* Ga<sub>2</sub>InN<sub>3</sub> (space group Cmc2<sub>1</sub>, orthorhombic), silicon at the gallium position (Si<sub>Ga</sub>): r²SCAN with HSE06 band edges (remark: further charges may be stable) (+1/0) donor level above the valence band 2.15 eV, donor ionization energy (+1/0) 0.02 eV
* AlSiP (space group P3m1), interstitial H: r²SCAN with HSE06 band edges (+1/-1) transition level above the valence band 1.20 eV, (+1/-1) transition level below the conduction band 0.46 eV
* 1T-PtS<sub>2</sub>, fluorine at the sulfur position (F<sub>S</sub>): r²SCAN+rVV10 with HSE06 band edges (+1/0) donor level above the valence band 0.46 eV, donor ionization energy (+1/0) 0.76 eV, acceptor ionization energy (0/-1) 0.86 eV, (0/-1) acceptor level below the conduction band 0.37 eV
* Ga<sub>2</sub>AuCuO<sub>4</sub> (space group P-6m2, hexagonal), magnesium at the copper position (Mg<sub>Cu</sub>): HSE (remark: further charges may be stable) (+1/0) donor level above the valence band 1.44 eV, donor ionization energy (+1/0) 0.05 eV
* P<sub>2</sub>Te<sub>2</sub>O<sub>9</sub> (space group Cc, monoclinic), carbon at the oxygen position (C<sub>O</sub>), Wyckoff position 4a (0.07, 0.09, 0.17): HSE (remark: further charges may be stable) (-1/-2) double acceptor level above the valence band 2.72 eV, (-1/-2) double acceptor level below the conduction band 2.35 eV
* TmOI (space group P4/nmm, tetragonal), tellurium at the iodine position (Te<sub>I</sub>): HSE (remark: 4f levels left out) (+3/+2) triple donor level above the valence band 0.13 eV, (+3/+2) triple donor level below the conduction band 4.14 eV, (+2/+1) double donor level above the valence band 0.17 eV, (+2/+1) double donor level below the conduction band 4.10 eV, (+1/0) donor level above the valence band 1.13 eV, donor ionization energy (+1/0) 3.14 eV
* Al<sub>3</sub>O<sub>3</sub>N (space group R-3m, rhombohedral), magnesium at the aluminum position (Mg<sub>Al</sub>), Wyckoff position 3a (0, 0, 0): HSE (remark: further charges may be stable) acceptor ionization energy (0/-1) 0.68 eV, (0/-1) acceptor level below the conduction band 5.17 eV
* hexagonal CdCsBr<sub>3</sub>, lithium at the cadmium position (Li<sub>Cd</sub>): DD-RSH-CAM (remark: further charges may be stable) acceptor ionization energy (0/-1) 1.32 eV, (0/-1) acceptor level below the conduction band 4.41 eV